We ran optB88-vdW//rev-vdW-DF2 on an adlayer of NO on Ru(10-11) (0.93 nm² cell) and found that its mean adsorption energy (per adsorbate, negative for favorable adsorption) at a surface density of 11.9 nm⁻² is -2.67 eV, its mean adsorption energy (per adsorbate, negative for favorable adsorption) at a surface density of 13.0 nm⁻² is -2.58 eV and its mean adsorption energy (per adsorbate, negative for favorable adsorption) at a surface density of 15.1 nm⁻² is -2.39 eV.